At the revPBE level, alpha-quartz silicon(IV) oxide in P3₂21, no. 154 (biaxially strained by -3% in the (0001) plane, cell otherwise fixed) shows an energy relative to the unstrained structure of 5.795 meV/atom and a mean in-plane normal stress in the tension-positive convention of -2.502 GPa.
According to DFT (PBE), tetragonal Ga₃SbS₄ in I4/mmm, no. 139 (biaxially strained by -4.5% in the (001) plane, cell otherwise fixed) has an energy relative to the unstrained structure of 47.07 meV/atom and a mean in-plane normal stress in the tension-positive convention of -9.234 GPa.
At the DFT (PBE) level, tetragonal Ba₂ZrTiO₆ in P4mm, no. 99 (ε_biax = +1% in the (001) plane) shows an energy relative to the unstrained structure of 2.514 meV/atom and a mean in-plane normal stress in the tension-positive convention of 2.854 GPa.
According to DFT (PBEsol), tetragonal ScPb₂SbO₆ in P4/mmm, no. 123 (ε_[110] = -3%, uniaxial) (remark: doubtful) has an energy relative to the unstrained structure of 10.49 meV/atom.
At the SevenNet-l3i5 (machine-learned potential) level, Cu2Co2AsSb in P4mm (+1.5% uniaxial strain along [110]) shows an energy relative to the unstrained structure of 0.671 meV/atom and a σ (uniaxial, tension positive) of 0.978 GPa.
At the DFT (PBEsol) level, sphalerite-type cadmium(II) telluride (ε_[111] = +0.5%, uniaxial) shows an energy relative to the unstrained structure of 0.091 meV/atom and a σ (uniaxial, tension positive) of 0.258 GPa.
According to DFT (PBEsol), In5BN4P2 in P3m1 (-2% biaxial strain in the (0001) plane) has an energy relative to the unstrained structure of 9.148 meV/atom and a mean in-plane normal stress in the tension-positive convention of -4.526 GPa.
According to PET-OMat-S (machine-learned potential), cubic NaLi₇O₄ in P4̄3m, no. 215 ([110]–[001] shear strain: +4.5%) has an energy relative to the unstrained structure of 1.049 meV/atom and a τ_shear of 0.702 GPa.